Calculated properties

r²SCAN+rVV10, harmonic predicts that MgLiSb (F4̄3m) has a one-dimensional root-mean-square displacement of antimony at 298 K from dispersion-corrected r2SCAN of 0.0965 Å.